formula; case; theory; remark; C_Q(⁶⁷Zn) [MHz]
zinc oxide; nearest-neighbor Ag_Zn–v_Zn pair, charge 0, spin 1/2, about Cs symmetry, nucleus: Zn with 4 O at 1.96 to 1.98 Å, 4.39 Å from the atom with the most spin, mean of 2 alike; r²SCAN on HSE06 geometries; the sign means little, as η is near 1; -2.63